Calculations on InSiS3 (P-31m, No. 162) with HSE06+D3 yield an E_f of -0.7 eV atom⁻¹.
With r2SCAN, we obtain for Li3Pd2Ga3 intermetallic (R3m, No. 160) an E_f of -0.6 eV atom⁻¹.
With r²SCAN+rVV10, we obtain for the scandium nickel germanide Sc6Ni16Ge7 (Fm-3m, No. 225) an E_f of -0.6 eV atom⁻¹.
Calculations on Y5Cu2Te2 (Cmce) with r²SCAN+rVV10 yield an E_f of -0.8 eV atom⁻¹.
With r2SCAN, we obtain for Mg3NF3 (Pm-3m, No. 221) an E_f of -2.8 eV atom⁻¹.
With HSE06, we obtain for the indium oxide InO (I4/mmm, No. 139) an E_f of -1.4 eV atom⁻¹.
Calculations on the iron nickel hydride Fe3Ni4H (I4mm, No. 107) with r2SCAN yield an E_f of -0.1 eV atom⁻¹.
With r2SCAN, we obtain for Cd4O3Se (I-42m, No. 121) an E_f of -1.0 eV atom⁻¹.
With r2SCAN, we obtain for C15 Pd2Ca an E_f of -0.7 eV atom⁻¹.
With r2SCAN, we obtain for the cesium telluride Cs5Te3 (I4/m, No. 87) an E_f of -1.2 eV atom⁻¹.
Calculations on HoPt intermetallic (Pnma, No. 62) with r2SCAN yield an E_f of -1.4 eV atom⁻¹. When HoPt (Pnma) is measured, the formation enthalpy is -243.5 kJ/mol (298 K, high temperature calorimetry).
Calculations on the lead palladium oxide PbPd2O4 (I4_1/a, No. 88) with r2SCAN yield an E_f of -0.8 eV atom⁻¹.
Calculations on Ba3Lu4O9 (R3) with r2SCAN yield an E_f of -3.5 eV atom⁻¹.
With r2SCAN, we obtain for CoNiSi4 (P4/mmm) an E_f of -0.4 eV atom⁻¹.
With r²SCAN+rVV10, we obtain for Ta3Ni7 intermetallic (P-1, No. 2) an E_f of -0.3 eV atom⁻¹.
With r²SCAN+rVV10, we obtain for the copper cadmium aluminum telluride CuCd2AlTe4 (I-4, No. 82) an E_f of -0.5 eV atom⁻¹.